DFT results

| formula | system | functional | remark | energy change of the surface reaction, each species adsorbed on its own [eV] |
|---|---|---|---|---|
| SiClOC(CH$_{3}$)(CHC(CH$_{3}$)(O))* → SiOC(CH$_{3}$)(CHC(CH$_{3}$)(O))* + Cl* on Si-terminated CoSi$_{2}$(111) | - | RPBE//rev-vdW-DF2 | not checked against measurements | -0.12 |
| CCHCHCHCCHCHC* → CHCHCHC* + CCHCHC* on Rh(111) precovered with 3.0 I atoms/nm² | slab cell with a surface area of 1.01 nm² | RPBE//rev-vdW-DF2 | not checked against measurements | -0.38 |